Within r2SCAN+rVV10, a regular Hf-O bond near the o-HfO₂(100)/a-SiO₂ interface (0.6 Å into the orthorhombic HfO2 from interface 1, total charge 0, reaction: Hf-O + HF → Hf-F + H-O) (remark: one path at one site in one model; not checked against measurements) is found to have an EIS relative to neutral site + HF(g) of -0.72 eV, a saddle-point energy relative to the neutral site and HF at infinite separation of -0.29 eV and a final-state energy on the reaction path, measured from the unreacted neutral site and isolated HF of -0.76 eV.